Calculated properties

Crystal & Space group & System & Method & Result \\
\hline
tetragonal Pb₂HfNbO₆ & I4mm & - & MACE-MPA-0 (machine-learned potential) & min. optical phonon freq. at Γ (imag. as negative) 24.96 cm-1 \\
AgSbSSe & R3m & - & MACE-MPA-0 (machine-learned potential) & min. optical phonon freq. at Γ (imag. as negative) 12.55 cm-1 \\
SnZrS$_{2}$Se$_{2}$ & #10 & - & PBE+D3(BJ) & min. optical phonon freq. at Γ (imag. as negative) 37.04 cm-1 \\
lithium tin nitride (Li$_{2}$SnN$_{2}$) & #164 & - & DFT-PBE & min. optical phonon freq. at Γ (imag. as negative) 240.1 cm-1; direction-averaged optical dielectric constant 6.404; direction-averaged n(0) 2.531; extraordinary minus ordinary refractive index -0.320 \\
strontium scandium niobium oxide (Sr$_{2}$ScNbO$_{6}$) & #25 & - & MACE-MPA-0+D3(BJ) (machine-learned potential) & min. optical phonon freq. at Γ (imag. as negative) -106.9 cm-1 \\
CsRbGe$_{2}$Cl$_{6}$ & #123 & - & PET-OMat-S (machine-learned potential) & min. optical phonon freq. at Γ (imag. as negative) -138.9 cm-1 \\
potassium wolframate & #12 & -0.8% biaxial strain in the (001) plane & PET-OMAD-S (machine-learned potential) & min. optical phonon freq. at Γ (imag. as negative) 18.10 cm-1 \\
tetrataenite (FeNi) & - & +2% biaxial strain in the (001) plane & DFT-PBEsol & min. optical phonon freq. at Γ (imag. as negative) 213.4 cm-1 \\
CdZnSSe & #156 & - & DFT (r2SCAN) & min. optical phonon freq. at Γ (imag. as negative) 45.66 cm-1 \\
barium strontium zinc oxide (BaSr$_{2}$Zn$_{3}$O$_{6}$) & #5 & - & rigid-ion Morse (force field) & min. optical phonon freq. at Γ (imag. as negative) 73.95 cm-1 \\
Cd2AsBr & P3m1 & -0.5% biaxial strain in the (0001) plane & MACE-MPA-0+D3(BJ) (machine-learned potential) & min. optical phonon freq. at Γ (imag. as negative) 25.35 cm-1 \\
silver tantalum niobium oxide (Ag$_{2}$TaNbO$_{6}$) & #148 & - & DFT-PBE & min. optical phonon freq. at Γ (imag. as negative) -139.9 cm-1 \\
matlockite PbFCl & - & -0.75% biaxial strain in the (001) plane & CHGNet 0.3.0 (machine-learned potential) & min. optical phonon freq. at Γ (imag. as negative) 37.39 cm-1 \\
In3GaSbP3 & R3m & - & PET-OMAD-S (machine-learned potential) & min. optical phonon freq. at Γ (imag. as negative) 52.84 cm-1 \\
lutetium gallium aluminum oxide (Lu$_{2}$GaAlO$_{6}$) & #146 & - & DFT-PBEsol & min. optical phonon freq. at Γ (imag. as negative) 133.9 cm-1; direction-averaged optical dielectric constant 4.073; direction-averaged n(0) 2.018; extraordinary minus ordinary refractive index -0.065 \\
potassium magnesium arsenide (KMgAs) & #129 & -3% biaxial strain in the (100) plane & DFT-PBE & min. optical phonon freq. at Γ (imag. as negative) 102.0 cm-1 \\
cesium platinum palladium fluoride (Cs$_{4}$PtPdF$_{12}$) & #166 & - & PET-MAD-S 1.6 (machine-learned potential) & min. optical phonon freq. at Γ (imag. as negative) 39.85 cm-1 \\
CsGeClI$_{2}$ & #47 & - & PET-OMAD-S (machine-learned potential) & min. optical phonon freq. at Γ (imag. as negative) -150.1 cm-1 \\
GeSi$_{3}$ & #10 & - & DFT-PBE & min. optical phonon freq. at Γ (imag. as negative) 75.96 cm-1 \\
lithium manganese cobalt phosphide (Li$_{2}$MnCoP$_{2}$) & #115 & - & DFT-PBE & min. optical phonon freq. at Γ (imag. as negative) 231.8 cm-1 \\
Cd$_{2}$SSe & #156 & +1.5% biaxial strain in the (0001) plane & Stillinger-Weber (force field) & min. optical phonon freq. at Γ (imag. as negative) 84.16 cm-1 \\
Ge$_{5}$Si$_{3}$ & #156 & - & DFT-PBE & min. optical phonon freq. at Γ (imag. as negative) 51.08 cm-1 \\
thallium telluride (Tl$_{2}$Te$_{5}$) & #87 & - & DFT-PBE & min. optical phonon freq. at Γ (imag. as negative) 21.80 cm-1 \\
α-Zr$_{2}$N$_{2}$S & - & -2.4% biaxial strain in the (11-20) plane & DFT-PBEsol & min. optical phonon freq. at Γ (imag. as negative) 165.0 cm-1 \\
Zn3STe2 & P3m1 & - & Stillinger-Weber (force field) & min. optical phonon freq. at Γ (imag. as negative) 55.39 cm-1 \\
Ti-W compound TiW & #65 & -1.5% uniaxial strain along [010] & DFT-PBE & min. optical phonon freq. at Γ (imag. as negative) 148.1 cm-1 \\
sodium neodymium sulfide (NaNdS$_{2}$) & #166 & -0.5% biaxial strain in the (0001) plane & PET-OMat-S+D3(BJ) (machine-learned potential) & min. optical phonon freq. at Γ (imag. as negative) 122.3 cm-1 \\
hexagonal Laves phase TaCr$_{2}$ & - & at 5 GPa & SevenNet-l3i5 (machine-learned potential) & min. optical phonon freq. at Γ (imag. as negative) 78.08 cm-1 \\
Sc-Pt-Li compound Sc$_{2}$PtLi & #225 & - & PET-OMAD-S (machine-learned potential) & min. optical phonon freq. at Γ (imag. as negative) 150.5 cm-1 \\
HfSi5C5Sn & P3m1 & - & PET-OMat-S (machine-learned potential) & min. optical phonon freq. at Γ (imag. as negative) 62.97 cm-1 \\
AlBr3 & - & sheet, on the lattice of IrBr3 & DFT-PBEsol & min. optical phonon freq. at Γ (imag. as negative) 66.27 cm-1 \\
Cd2HgS2Se & Cm & - & Stillinger-Weber (force field) & min. optical phonon freq. at Γ (imag. as negative) 79.79 cm-1 \\